First-principles data

With r²SCAN, we obtain for Na2TlPuO6 in P21/c a ΔHf of -1.87 eV per atom.
Calculations on Pd2BiAs in R-3m with r²SCAN yield a ΔHf of -0.20 eV per atom.
With r²SCAN, we obtain for LaRhH2 in P4/mmm a ΔHf of -0.65 eV per atom.
Calculations on CaRhPdGa₂ in No. 119 with r²SCAN yield a ΔHf of -0.77 eV per atom.